Calculated properties

the intermediate in the aqueous cleavage of the Al-N bond of AlF2(H2O)-NHAl(OH)2(H2O) (a cluster model of AlN) by H3PO4, 3 further explicit waters, etchant at 1 mol/L, a path on which the metal first binds the new group; at this point: with the bond whole and a new group other than water on the metal; ωB97M-V/SMD//B3LYP-D4; Wiberg bond index of the Al–N bond to the leaving group: 0.40; intrinsic atomic orbital partial charge on the central aluminum atom: 1.48 e; q_IAO(leaving N): -1.04 e